{"compound": "Al5P3As2", "space_group": "I-4m2", "method": "r²SCAN", "remark": "without LO-TO splitting", "ω_max(Γ) [cm-1]": 470}
{"compound": "ZnHf2La", "space_group": "P4/mmm", "method": "optB88-vdW", "remark": "doubtful: it includes the strain energy of another functional's geometry", "ΔH_f [eV per atom]": 0.03}